{"formula": "ZnSc₂Se₄ spinel", "case": "temperature: 300", "xc": "HSE06", "lattice thermal conductivity along c at 300 K by the Boltzmann equation in HSE06 [W/(m K)]": 6.55}
{"formula": "rutile MgF₂", "expt.": "thermal conductivity = 14.6 W/(m K) (329 K)", "xc": "Boltzmann equation in r²SCAN", "share of the lattice thermal conductivity that is tunnelling between modes at 300 K by the Boltzmann equation in r2SCAN [%]": 2.00, "ratio of the best direction's lattice thermal conductivity to the worst's at 300 K by the Boltzmann equation in r2SCAN": 1.60, "lattice thermal conductivity in its worst direction at 300 K by the Boltzmann equation in r2SCAN [W/(m K)]": 18.68, "mean width of the phonons, as a share of their frequency, at 300 K by the Boltzmann equation in r2SCAN [%]": 1.20, "mean lattice thermal conductivity in r2SCAN at 300 K [W/(m K)]": 22.39}
{"formula": "rhombohedral Zn₃BeS₄", "sg": "R3m, #160", "case": "(112̄0) slab", "xc": "r2SCAN", "ionization potential [eV]": 6.38}
{"formula": "trigonal Y₃C₂", "sg": "P3̄m1, #164", "xc": "rev-vdW-DF2", "net moment [μB per atom]": 0.00}